DFT results

InGaZnO$_4$ (amorphous, low density, 5.24 g/cm³), O atom (bonded to 2 In and 2 Zn at 2.00 to 2.26 Å), defect-free, quenched sample 2 by r²SCAN (remark: such values missed their lab check; a learned potential made the glass) -> ¹⁷O quadrupolar coupling constant C_Q -3.46 MHz, asymmetry η$_Q$ of the quadrupole coupling tensor 0.89
short-circuited Rh(111)/Hf$_{0.5}$Zr$_{0.5}$O$_2$(111)/Rh(111) capacitor with the film in the ferroelectric Pca2_1 phase, 6 cation planes thick, ordered alloy, fcc Rh strained to fit the film, abrupt single-domain model, polarization counted from cubic fluorite, polarized from bottom to top, with one O vacancy just under cation plane 3 from the bottom (by its place in the cubic fluorite), on a site that is fourfold in the bulk, one per 45 Å², neutral cell by PBEsol on r²SCAN+rVV10 geometries (remark: not checked against measurements) -> uncorrected E$_{form}$ per vacancy with μ set by O$_2$ at 0 K 5.98 eV
Fe [Im-3m], in tension along [111], other stresses relaxed by GGA-PBEsol (remark: past the first instability in PBEsol) -> volume strain ε$_V$ in tension at ε = 25% 13.0 %, volume strain ε$_V$ in tension at ε = 27.5% 14.3 %, volume strain ε$_V$ in tension at ε = 30% 15.5 %, volume strain ε$_V$ in tension at ε = 32.5% 16.7 %, volume strain ε$_V$ in tension at ε = 35% 17.7 %
α-cristobalite SiO2(101) with 4.9 single silanols per nm², surface O atom (bonded to Si, and to Al of the adsorbate; 0.3 Å below the adsorbate-free surface's top heavy atom) beside the adsorbed product of the step O-AlMe2* + H2O → O-AlMe(OH)* + CH4 (earlier: AlMe3 monomer binds at O-H and loses Me as CH4), coverage 0.61 per nm² by r²SCAN ΔSCF on r²SCAN+rVV10 geometries (remark: its lab check passed, but had no case like this; the product may have lower forms) -> oxygen 1s ionisation energy referred to the adsorbate-free surface's vacuum level after calibration against a single measured line 536.80 eV, O 1s binding energy shift relative to the substrate peak -1.18 eV, O 1s BE shift from the substrate line (initial-state part only) -1.14 eV, final-state (screening) contribution to the O 1s binding energy shift from the substrate line -0.04 eV
Ia-3 In$_2$O$_3$ with 4.8×10²⁰ Ga atoms/cm³ occupying 1.56% of the In positions, periodic array of neutral dopants, site beside 6 O, at the undoped r2SCAN lattice, site symmetry -3, no spin-orbit coupling by LAK on r²SCAN geometries (remark: not checked against measurements; another form is close in energy, and other methods may prefer it) -> dopant-induced VB edge shift (host-core reference) 0.008 eV, spectral weight P$_{Km}$(k) of the valence band edge state 99 %, Ga character of the VBM 0.1 %, conduction-band shift ΔE$_c$ relative to the undoped crystal, aligned at the host cores -0.008 eV, remaining spectral weight at the bottom of the conduction band 100 %, proportion of the CBM wavefunction residing on Ga 0.9 %
reaction Ru(PhEt)(chd)* → Ru(cyclo[CH2CHCHCHCHCH])(PhEt)* + H* on Ru(0001) precovered with 5.0 H per nm², 1.59 nm² cell, PhEt: ethylbenzene, chd: 1,3-cyclohexadiene by optB88-vdW//rev-vdW-DF2 (remark: the same calculation in rev-vdW-DF2 missed its lab check on clean surfaces' barriers; the search may have missed a lower arrangement of the layer) -> energy barrier for the surface reaction from the adsorbed initial state 1.08 eV, E$_{TS}$(covered) − E$_{TS}$(clean), both relative to the gas phase 0.10 eV
PF$_5$ adsorbed on the hydroxylated α-Al$_2$O$_3$ (0001) surface (15.3 bridging OH nm⁻²), coverage 0.73 per nm², intact by r²SCAN+rVV10 (remark: not checked against measurements; at best metastable, as a reacted form is lower in r2SCAN+rVV10; a bond of the surface opens) -> E$_{ads}$ (negative for stable adsorption) -1.27 eV
amorphous Ta$_2$O$_5$ with 4.7 OH/nm², reaction O-H* + HfCl4 → O-HfCl3* + HCl at a full inhibitor layer of (dimethylamino)trimethylsilane (bound by SiMe3(NMe2) + H* → SiC3H9* + C2H7N; 3.9 per nm²), less one molecule per cell,, 1.27 nm² cell by r²SCAN+rVV10 (remark: not checked against measurements; one patch of a glass that a learned potential made; the slab has a lower form) -> TS energy relative to separated reactants 0.14 eV, transition-state energy relative to the adsorbed state 1.00 eV, ΔE$_{TS}$, inhibited minus uninhibited surface, each at its best site 1.52 eV, ΔE, separated reactants → adsorbed products 0.06 eV, reaction energy between isolated reactants and isolated products -0.23 eV
reaction Ti(N(CH3)2)2(HCl)NCl* → Ti(N(CH3)2)2NCl* + HCl* on N/Ti-terminated TiN(100) by harmonic transition-state theory on rev-vdW-DF2 (remark: this method missed its lab check on barriers; the barrier may be far too high, as the path may not begin at the reactant's lowest pose; a reactant or product has no intact minimum) -> log10(k$_f$/s⁻¹) at 200 °C 5.4, log10(k$_f$/s⁻¹) at 300 °C 6.9, log10(k$_f$/s⁻¹) at 400 °C 8.0
complex of RhH(CO)$_2$ with SiHCl$_3$ formed when RhCl(CO)$_2$ and SiH$_2$Cl$_2$ exchange ligands in the gas phase, singlet by PBE0-D3(BJ)//ωB97X-D3(BJ) (remark: not checked against measurements) -> enthalpy change from the free reactants at 298 K -107.9 kJ mol⁻¹
bare monoclinic HfO2(-111), ordered monolayer of the carboxylic acid C12H24O3 (R-COOH → RCOO* + H*, R = 11-hydroxyundecyl, H* on a surface anion) by BEEF-vdW on rev-vdW-DF2 geometries (remark: not checked against measurements; a small difference, which magnifies errors) -> grafting energy per additional molecule between grafting densities of 2.29 and 4.58 nm⁻² (negative = favourable) -1.7 eV
A15 V$_3$Co, r2SCAN structure by LAK -> resistivity–mean free path product, constant-λ approximation 14.9 ×10⁻¹⁶ Ω m²
monoclinic (P21/c) ZrO2 with Al on 12.5% of the cation sites and compensating vacancies on 3.12% of the O sites, with the dopants filling adjacent cation planes in turn, normal to the polar phase's a axis, stress-free, Zr28Al4O62 cell by r²SCAN+rVV10 (remark: not checked against measurements) -> pseudocubic short-axis length 5.122 Å, pseudocubic lattice parameter b$_{pc}$, with a$_{pc}$ ≤ b$_{pc}$ ≤ c$_{pc}$ 5.158 Å, longest pseudocubic lattice parameter 5.243 Å
diamond cubic elemental silicon, Si self-interstitial next to a substitutional As dopant, in its lowest form at each charge by HSE -> relaxation volume of the defect with charge +1, electron chemical potential at the VBM 17.1 Å³, relaxation volume at charge +1, Fermi level at the bottom of the conduction band 14.2 Å³, lowest (most negative or least positive) strain derivative of the formation energy among defect orientations, (001) biaxial tension, charge state +1, Fermi level at the valence band maximum -166 meV/%, maximum dE_f/dε over defect orientations for biaxial tensile strain in the (001) plane, q = +1, E$_F$ at the VBM -113 meV/%, strain sensitivity of the defect formation energy under [110] uniaxial tensile stress, signed minimum over orientations (q = +1, Fermi level at VBM) -139 meV/%, maximum strain derivative of the defect formation energy over orientations, uniaxial tension along [110], charge state +1, Fermi level at the VBM -17 meV/%
cleavage of the Si-N bond in Si(OH)$_2$F-NHSiH$_3$ (a Si3N4 model cluster) by aqueous F⁻, 3 further explicit waters, etchant at 1 mol/L, associative path by DLPNO-CCSD(T)/CBS//B3LYP-D4 plus ωB97M-V/SMD solvation (remark: this method missed its lab check; the change with temperature is unreliable; ωB97M-V's Si-N barriers are far below those from measured etch rates) -> base-10 logarithm of the per-bond Eyring rate in s⁻¹ at 80 °C and an etchant concentration of 1 mol L⁻¹ 1.8
formation of IrH$_2$Cl(CO)$_3$ from IrCl(CO)$_3$ and H$_2$ by gas-phase oxidative addition by CCSD(T)//ωB97X-D3(BJ) (remark: the same calculation in ωB97M-V missed its lab check on activation energies; its basis overbinds saddles with such heavy atoms, so the barrier is probably too low) -> Δ‡H at 298 K (singlet PES, referenced to separated reactants) 49.6 kJ mol⁻¹
Be–La pair (neutral atoms, isolated), lowest electronic state found, classical scattering by the repulsive part of the potential, by centre-of-mass energy by scalar-relativistic Hartree-Fock (remark: not checked against measurements) -> transport cross section at 100 eV 2.84 Å², transport cross section at 300 eV 1.48 Å², transport cross section at 1000 eV 0.646 Å², transport cross section at 3000 eV 0.263 Å²
amorphous In-Ga-Zn oxide (In:Ga:Zn = 3:1:1), O vacancy (charge +1; the missing O was bonded to 4 In; nearest metals In at 2.2 Å, In at 2.2 Å, In at 2.3 Å, In at 2.3 Å and Ga at 3.8 Å) by LAK on r²SCAN geometries (remark: not checked against measurements; a learned potential made the glass; it may ionize in a larger cell; this form is never the stable one in HSE06) -> second-moment width √M$_2$ of the full In, Ga and H ESR hyperfine envelope 409.0 mT, rms width of the whole ESR spectrum from In, Ga and H hyperfine coupling with the dominant nucleus omitted 14.0 mT, spin PR (fraction of the ~170-atom supercell) 0.037
HfZrO4 [Pc], Sb on Hf's site, polar orthorhombic phase, Hf and Zr in alternate (001) planes, charge -2, spin 1/2, about C1 symmetry, nucleus: Hf with 7 O at 2.01 to 2.22 Å, 3.44 Å from the atom with the most spin by HSE (remark: this charge is never the stable one; a lower, rearranged state exists) -> net unpaired spin inside the atomic Voronoi polyhedron 0.013 electrons, atomic d spin population ρ$_d$ (PAW sphere) 0.013 electrons
EI fragmentation RuS + e⁻ → S⁺ + Ru + 2e⁻ in the gas phase by CCSD(T)//ωB97X-D3(BJ) (remark: not checked against measurements; an atom's spin-orbit lowering may be too small) -> reaction threshold energy from thermochemistry at 0 K 14.24 eV
wurtzite aluminium nitride [P6$_3$mc], Au incorporated on the Al sublattice, charge -2 by r²SCAN -> Au displacement from the ideal lattice site 0.22 Å
bond scission of adsorbed BBr$_3$ that gives BBr$_2$* and Br* on tungsten (110) by harmonic transition-state theory on rev-vdW-DF2 (remark: this method missed its lab check on barriers; the saddle is mainly another motion than the bond's breaking) -> log10(k$_f$/s⁻¹) at 200 °C 11.6, log10(k$_f$/s⁻¹) at 300 °C 11.7, log10(k$_f$/s⁻¹) at 400 °C 11.8, log10 k$_b$ (s⁻¹ per site, unit coverages) at 300 °C -13.8, log10 of the reaction probability per incident gas molecule at 300 °C 0.0
Co–W pair (neutral atoms, isolated), lowest electronic state found by scalar-relativistic r²SCAN -> gap from the lowest to the next electron configuration found with the atoms 1.5 Å apart 0.66 eV, gap from the lowest to the next electron configuration found with the atoms 1.6 Å apart 0.67 eV, gap from the lowest to the next electron configuration found with the atoms 1.8 Å apart 0.51 eV, gap from the lowest to the next electron configuration found with the atoms 2 Å apart 0.05 eV
the gas-phase dissociative electron attachment e⁻ + GaO2 → GaO + O⁻ by CCSD(T)//ωB97X-D3(BJ) (remark: not checked against measurements) -> reaction threshold energy from thermochemistry at 0 K 1.68 eV
aqueous reaction with reactants HF and Ge(OH)$_3$(OSiH$_3$) and products SiH$_3$(OH) and GeF(OH)$_3$, undissociated molecules at 1 mol/L in pure water, no explicit solvent by ωB97M-V/SMD//B3LYP-D4 (remark: checked against only a few measurements; the continuum hydrates HF too weakly) -> Gibbs free energy of reaction at 25 °C -21.6 kJ mol⁻¹, electronic energy of reaction -16.5 kJ mol⁻¹
Si$_{27}$C$_{18}$O$_{45}$H$_{54}$ model of organosilicate glass (SiCOH) with a methyl-to-silicon ratio of 2:3, reaction Si-CH3 + HCl → Si-Cl + CH4 of one molecule with one Si-CH3 bond, at one 1.85 Å bond picked for a low product, with the attacked Si bonded to 3 O and 1 C, and the leaving C to 3 H and 1 Si at angles of 111°, 111° and 111° to the bond by r²SCAN+rVV10 (remark: the glass is a bond-switching model) -> ZPE correction to the energy of the reactant complex (relative to the isolated molecule and pristine glass) 0.06 eV, zero-point energy correction to the transition-state energy relative to the free gas and the empty glass 0.06 eV, ΔE$_{ZPE}$ for the reaction of the free gas with the empty glass, with the by-product removed to the gas phase 0.08 eV
elementary step cyclo[C(CH$_2$CH$_3$)CH$_2$CH$_2$CH$_2$CHCH]* → cyclo[C(CH$_2$CH$_3$)CH$_2$CH$_2$CHCHCH]* + H* on the Mo(111) surface by r²SCAN+rVV10//rev-vdW-DF2 (remark: not checked against measurements) -> ΔE of reaction with adsorbates at infinite separation -0.52 eV
In-substituted wurtzite AlN (8.33% cation-site substitution), (0001) film at 0% biaxial strain, one quasi-random Al44In4N48 cell, single domain by DFT-LDA (remark: the same calculation in r2SCAN+rVV10 missed its lab check) -> substrate-clamped piezoelectric constant d$_{33}$,f in the out-of-plane direction 4.27 pm/V
tetragonal WSi$_2$(112) slab with Si termination and a SiH adsorbate layer, 1.24 nm² cell by rev-vdW-DF2 -> work function of the adsorbate-covered surface at 0.8 per nm² 4.48 eV, Bader net charge per adsorbed species (mean) at 0.8/nm² 0.05 e, work function of the adsorbate-covered surface at 9.6 per nm² 4.47 eV, Bader net charge per adsorbed species (mean) at 9.6/nm² 0.00 e
near-interface Si dangling bond backed by three O, SiO$_2$ on Si$_{0.5}$Ge$_{0.5}$(001) strained to Si, 3.6 Å into the amorphous SiO2 from interface 2, total charge 0, reaction: Si• + HCl → Si-Cl + H by HSE (remark: one path at one site in one model; an end point may not be fully relaxed; not checked against measurements) -> forward reaction barrier 0.40 eV, reverse barrier 0.78 eV, ΔE$_{rxn}$ -0.38 eV
cubic yttrium sesquioxide, Ta interstitial by DD-RSH-CAM (remark: a lower state may be missing; a further charge may be stable; this method missed its lab check) -> most positive stable charge 5 e, lowest stable charge state q -1 e
zinc-blende aluminum monophosphide, O interstitial, charge -2, no free-carrier scattering, 1e20 defects/cm³ by PBEsol (partly with r²SCAN force constants) + T-matrix and Boltzmann transport (remark: the same calculation in r2SCAN missed its lab check on dopants that give free carriers; the defect's scattering is probably a little low) -> average rate of phonon scattering by defects at 1 THz from bond-stiffness changes alone 0.27 ns⁻¹, average rate of phonon scattering by defects at 1.5 THz from bond-stiffness changes alone 1.6 ns⁻¹, average rate of phonon scattering by defects at 2 THz from bond-stiffness changes alone 5.6 ns⁻¹, average rate of phonon scattering by defects at 3 THz from bond-stiffness changes alone 60 ns⁻¹, average rate of phonon scattering by defects at 4 THz from bond-stiffness changes alone 120 ns⁻¹, average rate of phonon scattering by defects at 6 THz from bond-stiffness changes alone 110 ns⁻¹